Within r2SCAN+rVV10 with HSE06 band edges, Ni(001) on a KCl(001) substrate is found to have a Schottky barrier height for electrons of 2.59 eV. Within r2SCAN+rVV10 with HSE06 band edges, the NaCl-type ThP(100)/cubic AlP(110) interface (remark: this method failed a lab check: a barrier's change between two metals on one substrate) is found to have a Schottky barrier height for electrons of 0.61 eV and a Schottky barrier height for holes of 1.66 eV. Within r2SCAN with HSE06 band edges, the interface between HfSi and Si(110), with interfacial Er (remark: this method failed its lab check; 4f levels left out) is found to have a Schottky barrier height for electrons of 0.28 eV and a Schottky barrier height for holes of 0.84 eV. the a-Ga0.9Zr0.1O1.55/GaSb heterojunction was studied in r2SCAN with hybrid band edges (remark: a learned potential made the glass; this method failed its lab check), where its conduction band lineup (Ga0.9Zr0.1O1.55 measured from GaSb) equals 0.39 eV and its valence band lineup (GaSb measured from Ga0.9Zr0.1O1.55) equals 4.018 eV. the interface between MgB2 and 6H-SiC(0001) was studied in r2SCAN with HSE06 band edges (remark: this method failed its lab check), where its Schottky barrier height for electrons equals 1.78 eV and its Schottky barrier height for holes equals 1.13 eV. Within r2SCAN+rVV10 with HSE06 band edges, Cu3Au(111) on a β-gallia-structured Al2O3(100) substrate is found to have a Schottky barrier height for electrons of 2.95 eV. the cubic NbO(110)/cuprite Cu2O(110) interface was studied in r2SCAN+rVV10 with HSE06 band edges (remark: this method failed a lab check: a barrier's change between two metals on one substrate), where its Schottky barrier height for electrons equals 0.36 eV and its Schottky barrier height for holes equals 1.59 eV. the cubic TiIr3(110)/cubic SiGe(110) interface was studied in r2SCAN+rVV10 with HSE06 band edges (remark: this method failed a lab check: a barrier's change between two metals on one substrate), where its Schottky barrier height for electrons equals 0.81 eV and its Schottky barrier height for holes equals 0.20 eV. Within r2SCAN with HSE06 band edges, the interface between HfOs and 3C-SiC(100) (remark: this method failed its lab check) is found to have a Schottky barrier height for electrons of 0.46 eV and a Schottky barrier height for holes of 1.76 eV. Within r2SCAN with HSE06 band edges, the interface between Ca2N and Si(111) (remark: this method failed its lab check) is found to have a Schottky barrier height for electrons of 0.75 eV and a Schottky barrier height for holes of 0.37 eV. Within HSE06, Te in place of As at the interface of Al(001) on GaAs(001), ending in As (1.56×10¹⁴ per cm²) (remark: an idealized interface; the same calculation in r2SCAN failed its lab check on Si and Ge) is found to have an electron barrier height of 0.35 eV and a hole barrier height of 1.00 eV. Within r2SCAN+rVV10 with HSE06 band edges, the α-Al(100)/PbFCl-type NdSF(001) interface (remark: this method failed a lab check: a barrier's change between two metals on one substrate; 4f levels left out) is found to have a Schottky barrier height for electrons of -0.23 eV and a Schottky barrier height for holes of 2.29 eV. Bi on GaSb(001) was studied in r2SCAN with HSE06 band edges (remark: this method failed a lab check: a barrier's change between two contacts on one III–V crystal; this method failed a lab check: a barrier's change between two nitrides or other such compounds on Si or Ge), where its Schottky barrier height for electrons equals 0.36 eV and its Schottky barrier height for holes equals 0.18 eV. Measurements on Bi on GaSb find a Schottky barrier for electrons of 0.2 eV (300 K, n-type, highest reported value). P-6m2 WC(10-10) on P21/c HfO2(11-1) was studied in r2SCAN+rVV10 with HSE06 band edges (remark: this method failed a lab check: a barrier's change between two metals on one substrate), where its Schottky barrier height for electrons equals 2.92 eV and its Schottky barrier height for holes equals 2.75 eV. Ni2Si on Si(111), with segregated P was studied in r2SCAN with HSE06 band edges (remark: this method failed its lab check), where its Schottky barrier height for electrons equals -0.02 eV and its Schottky barrier height for holes equals 1.13 eV. Within r2SCAN with HSE06 band edges, Ta3B4 on c-BN(001) (remark: this method failed its lab check) is found to have a Schottky barrier height for electrons of 3.01 eV and a Schottky barrier height for holes of 2.77 eV. Within r2SCAN with hybrid band edges, the a-La0.9Mg0.1O1.45/GaN heterojunction (remark: a learned potential made the glass; this method failed a lab check: barrier for electrons) is found to have a conduction band lineup (La0.9Mg0.1O1.45 measured from GaN) of 1.799 eV. the α-Co2Si(001)/orthorhombic BaMgF4(010) interface was studied in r2SCAN+rVV10 with HSE06 band edges (remark: this method failed a lab check: a barrier's change between two metals on one substrate), where its Schottky barrier height for electrons equals 3.17 eV and its Schottky barrier height for holes equals 6.30 eV. the interface between NiSi and β-Ga2O3(100) was studied in r2SCAN with HSE06 band edges (remark: this method failed its lab check), where its Schottky barrier height for electrons equals 0.11 eV and its Schottky barrier height for holes equals 4.07 eV. Sr(001) on a baddeleyite-structured ZrO2(001) substrate was studied in r2SCAN+rVV10 with HSE06 band edges, where its Schottky barrier height for electrons equals 0.62 eV. Within r2SCAN with hybrid band edges, the a-Al0.5Si0.5O1.07N0.46/Ga2AsP heterojunction (remark: a learned potential made the glass; this method failed its lab check) is found to have a conduction band lineup (Al0.5Si0.5O1.07N0.46 measured from Ga2AsP) of 2.477 eV and a valence band lineup (Ga2AsP measured from Al0.5Si0.5O1.07N0.46) of 2.123 eV. Within r2SCAN, Se-for-Si substitution at the C49-TiSi2(021)//Si(110) interface (1.19×10¹⁴ atoms/cm²) (remark: another sort of site lies lower; an idealized interface; this method failed its lab check) is found to have an electron barrier height of 0.18 eV and a hole barrier height of 0.60 eV. the a-Ga0.6Si0.4O1.24N0.31/4H-SiC heterojunction was studied in r2SCAN with hybrid band edges (remark: a learned potential made the glass; this method failed a lab check: barrier for electrons), where its conduction band lineup (Ga0.6Si0.4O1.24N0.31 measured from 4H-SiC) equals 0.401 eV. Within r2SCAN+rVV10 with HSE06 band edges, the bcc Cr(110)/hexagonal WSe2(0001) interface (remark: this method failed a lab check: a barrier's change between two metals on one substrate) is found to have a Schottky barrier height for electrons of 0.57 eV and a Schottky barrier height for holes of 0.85 eV. the interface between TaGe2 and diamond(110) was studied in r2SCAN with HSE06 band edges (remark: this method failed its lab check), where its Schottky barrier height for electrons equals 4.28 eV and its Schottky barrier height for holes equals 1.02 eV. Within r2SCAN+rVV10 with HSE06 band edges, the NaCl-type ThP(100)/cubic HfPdSn(100) interface (remark: this method failed a lab check: a barrier's change between two metals on one substrate) is found to have a Schottky barrier height for electrons of 0.21 eV and a Schottky barrier height for holes of 0.37 eV. Within r2SCAN with HSE06 band edges, the interface between ZrNi2Ga and AlN(0001) (remark: this method failed its lab check) is found to have a Schottky barrier height for electrons of 2.68 eV and a Schottky barrier height for holes of 2.93 eV. Within r2SCAN+rVV10 with HSE06 band edges, the cubic Laves phase YNi2(111)/tetragonal BaO2(110) interface (remark: this method failed a lab check: a barrier's change between two metals on one substrate) is found to have a Schottky barrier height for electrons of 0.47 eV and a Schottky barrier height for holes of 3.39 eV. Within r2SCAN with HSE06 band edges, the interface between PtSi and Si(111), with interfacial Pd (remark: this method failed its lab check) is found to have a Schottky barrier height for electrons of 0.65 eV and a Schottky barrier height for holes of 0.47 eV. the interface between IrGe and GaN(0001) was studied in r2SCAN with HSE06 band edges (remark: this method failed its lab check), where its Schottky barrier height for electrons equals 1.30 eV and its Schottky barrier height for holes equals 1.85 eV. the interface between Be and AlSb(110) was studied in r2SCAN with HSE06 band edges (remark: this method failed a lab check: a barrier's change between two contacts on one III–V crystal; this method failed a lab check: a barrier's change between two nitrides or other such compounds on Si or Ge), where its Schottky barrier height for electrons equals 0.75 eV and its Schottky barrier height for holes equals 0.82 eV. the hexagonal NiAs(10-10)/brownmillerite Ca2Al2O5(010) interface was studied in r2SCAN+rVV10 with HSE06 band edges (remark: this method failed a lab check: a barrier's change between two metals on one substrate), where its Schottky barrier height for electrons equals 2.15 eV and its Schottky barrier height for holes equals 3.14 eV.